Task: estimate the r2SCAN result for RbIr<sub>2</sub>As<sub>2</sub> (space group I4/mmm, no. 139).
Answer: density 9.048 g/cm³, mean distance to the nearest neighbour 2.665 Å, lattice constant a 4.026 Å, lattice constant c 14.03 Å and mean distance from the Rb site to its 16 nearest neighbours 3.794 Å

Q: What does PBEsol give for Zr<sub>2</sub>RuHg (space group P4/mmm, no. 123)?
A: The elastic Debye temperature is 255.9 K.